DFT results

elementary step SiI₃CH₂CHCH₂* + * → CH₂CHCH₂* + SiI₃* on Si-terminated CoSi₂(111) / RPBE//rev-vdW-DF2 / energy of the transition state relative to the gas-phase reactant 1.78 eV
W at the Σ11 (113)[1-10] symmetric tilt grain boundary in fcc Ir, one solute atom per 0.86 nm² / RPBE (remark: only its sign in r2SCAN was checked against measurements) / Rice-Wang change in the work of separation per solute atom (negative if embrittling) (solute at its most stable site on either fracture surface) 0.03 eV
clean (0001) surface of cobalt, surface Co atom (bonded to 9 Co, and to C of the adsorbate; level with the adsorbate-free surface's top heavy atom) beside reacted PhSH (split into C6H5S (on Co) and H (on Co)), coverage 1.19 per nm² / RPBE ΔSCF on r²SCAN+rVV10 geometries (remark: its lab check passed, but had no case like this; its calibration, in a metal, may not carry over; other products may be lower; about the mean of a spin-split line) / core-level Co 2p3/2 binding energy (from the Fermi level, calibrated to one measured line) 778.11 eV
gas-phase dissociation Mg(tBu)Cl → Mg(tBu) + Cl / ωB97M-V//ωB97X-D3(BJ) (remark: not checked against measurements) / bond dissociation energy at 0 K 4.84 eV
a vacancy of Zr in free-standing monolayer 1T-ZrSe2 / DFT-HSE06 (remark: such values missed their lab check) / transition level above valence band (+2/0) -0.03 eV / transition level below conduction band (+2/0) 1.23 eV / transition level relative to the vacuum level (+2/0) -6.20 eV / transition level above valence band (0/-2) 0.98 eV / transition level below conduction band (0/-2) 0.23 eV / transition level relative to the vacuum level (0/-2) -5.20 eV
monoclinic β-Ga₂O₃ (C2/m) with 2.5% of the Ga atoms replaced by Ti (9.5×10²⁰ cm⁻³), periodic array of neutral dopants, site beside 6 O, at the undoped r2SCAN lattice, no spin-orbit coupling / DFT-r2SCAN (remark: not checked against measurements; dopant states pin the Fermi level, so the carrier count is an estimate) / band velocity relative to the undoped band's (corrected for the array's band folding, conduction band, at the level that one electron per dopant would reach) 0.98 / spectral weight kept by the unfolded band (conduction band, at the level that one electron per dopant would reach) 97 % / share of the band on Ti (conduction band, at the level that one electron per dopant would reach) 1.4 % / share of the band on the replaced atom before doping (conduction band, at the level that one electron per dopant would reach) 1.3 %
one V atom on free-standing monolayer 1H-MoS2 with a 21.8° tilt boundary of pentagons and heptagons, with S-S bonds, where it lands / r²SCAN+rVV10 (remark: this method missed its lab check) / distance from the sheet's mid-plane 1.61 Å
wurtzite Al₀.₇₅Sc₀.₂₅N with 8.33% Mg and 8.33% Ti on the cation sublattice, stress-free, one quasi-random Al28Sc12Ti4Mg4N48 cell / r²SCAN+rVV10 / volume per cation site 23.05 Å³ / c/a ratio 1.522 / mean internal parameter u 0.3966
β-Si3N4(0001) with 6.0 NH2 and 6.0 NH per nm², then modified (NH2 replaced by Cl: 0.7 per nm²), recoil ejection of Cl from the surface, kick along the outward normal to the Cl atom, which has 1 Cl-Si bond to the surface and lies 0.48 Å below the highest atom, 1.50 nm² cell at 0 K / r²SCAN molecular dynamics (remark: not checked against measurements) / outward kinetic energy left to the Cl once it has escaped (estimated after a recoil of 7.202 eV) 1.19 eV
Co_3 on clean Ge(100)-p(2×2) with buckled dimers, lowest form found, including any reaction with the surface / rev-vdW-DF2 (remark: the same calculation in r2SCAN+rVV10 missed its lab check; may include a change of the surface itself; an atom lies within the surface; it reacts with the surface, and a lower structure may well be missing) / energy per atom relative to the bulk metal 0.55 eV / binding energy per atom against free atoms (positive if bound) 4.62 eV
WO(C₂H₅)Cl₃···Al(C₂H₅)₂Cl product complex formed by gas-phase ligand exchange between WOCl₄ and Al(C₂H₅)₃, singlet / r²SCAN-D4//ωB97X-D3(BJ) (remark: not checked against measurements) / enthalpy at 298 K relative to the separated reactants -149.7 kJ/mol
water-induced Ge–H bond scission in the Ge(GeH₃)₃–H cluster model of Ge in aqueous media, 3 further explicit waters, in pure water, direct path with no adduct / r²SCAN-D4/SMD//B3LYP-D4 (remark: this method missed its lab check; ωB97M-V's barriers for Ge and SiGe are far above those from measured etch rates) / Gibbs energy barrier at 25 °C (largest rise from the reactants or any minimum reached first) 177.2 kJ/mol / log10 of the Eyring rate per bond in s⁻¹ (25 °C, in pure water) -18.3